First-principles data

When Y$_2$CuSe(100) surface [Cmcm] (15.4-Å-thick slab) is calculated with vdW-DF3-opt1, the work function is 3.14 eV.